formula	symmetry	case	method	remark	result	measured
Pt$_2$Ni$_2$GeSi$_3$	No. 6	neutral vacancy on the Si sublattice (next to 2 Ni, 4 Pt and 2 Si), 32-atom cell	r²SCAN	-	density of states within about 0.4 eV of the Fermi level 0.255 states/eV per atom	-
CaCuP	P63/mmc	(11-20) surface, 4.0 Å film	PBE	-	ionization potential 3.8 eV	-
Cu$_2$InGaO$_4$	No. 164	Cd on the In site, 1 in 4	PBE	-	theoretical widest gap near the Fermi level 0.553 eV; theoretical gap between filled and empty levels 0.000 eV	-
MgCdGa4O8	R3m	-	MACE-MPA-0 (machine-learned potential)	doubtful: the cell and its end members may not have kept one structure	energy of mixing from MgGa2O4 and CdGa2O4 in the R3m structure -2.616 meV/atom	-
LiNiAl$_2$	No. 225	neutral vacancy on the Ni sublattice, 32-atom cell	PBE	-	mean outward shift of the defect site's first shell of neighbours 0.013 Å; largest shift of a host atom 0.031 Å	-
Rh	-	(111)-cut slab, about 9 Å thick, with Co for the outermost Rh	WC	-	density of states within about 0.2 eV of the Fermi level 1.696 states/eV per atom; spin polarisation near the Fermi level -27.15 %; largest spin moment on one atom 2.001 μB	-
ZrRuP	No. 157	-	r²SCAN	-	density of states within about 0.4 eV of the Fermi level 0.480 states/eV per atom	-
Ca$_2$MgPbGe$_2$	No. 115	-	PBEsol+D3(BJ)	-	density of states within about 0.4 eV of the Fermi level 0.418 states/eV per atom	-
RbSmS2	R-3m	(11-20) surface, 6.2 Å film	MACE-MPA-0 (machine-learned potential)	-	surface energy 0.6 J/m2	-
Mg$_6$CdZnO$_8$	No. 123	As on the O site (next to 6 Mg), 1 in 16	r2SCAN+rVV10	-	net spin moment of the cell 0.997 μB; largest spin moment on one atom 0.285 μB	-
CoNiGeSi	No. 25	-	PBE	without LO-TO splitting	highest zone-center phonon 358 cm-1	-
AlBNP	No. 8	(010) surface, 4.6 Å film	PBE+D3(BJ)	-	work function 4.3 eV	-
β-Si$_3$N$_4$	No. 176	(0001) surface, 4.4 Å film	HSE06	-	theoretical smallest direct gap 2.610 eV	bulk Si3N4 (c (cubic), Fd-3m): band gap 4.8 eV
MoS$_2$	-	ultrathin sheet	PBE	-	ionization potential 5.9 eV	-
SnSi3O8	C2	-	PBEsol	-	volume 16 Å³/atom	-
Cs$_3$La$_3$Si$_2$I$_4$	No. 9	Ca on the La site (site 1 of 3), 1 in 6	PBEsol	doubtful: it includes the strain energy of another functional's geometry	substitution energy 0.1 eV	-
SnSi$_4$C$_3$Ge$_2$	No. 160	-	PBE	-	lattice constant a 3.509 Å; lattice constant c 44.31 Å	-
InAlSb2	R3m	(11-20) surface, 6.7 Å film	PBEsol	-	ionization potential 4.8 eV	-
Hf2TiSnS8	Cm	sheet, 1 layer	PBE+D3(BJ)	-	electron affinity 5.6 eV	-
MnSeO$_3$	No. 62	(100) surface, 9.0 Å film	r²SCAN	not the ground state	mean distance to the nearest neighbour 1.806 Å; distance between the film's outermost nuclei 8.002 Å; shortest distance between two atoms 1.714 Å	-
Ti$_3$Hf$_2$C$_2$N$_3$	No. 160	-	PW91	-	density of states within about 0.4 eV of the Fermi level 0.308 states/eV per atom	-
alpha-CsCl	-	(110) surface, 14.1 Å film	SCAN	-	ionization potential 5.7 eV	CsCl (Pm-3m): ionisation energy 7.71 eV (photoelectric threshold)
CsBiF$_6$	No. 148	(11$\bar{2}$0) surface, 8.2 Å film	r2SCAN+rVV10	-	electron affinity 6.6 eV	-
GaAl$_2$P$_3$	No. 119	(100) surface, 7.7 Å film	r²SCAN	doubtful: it includes the strain energy of another functional's geometry	surface energy 1.0 J/m2	-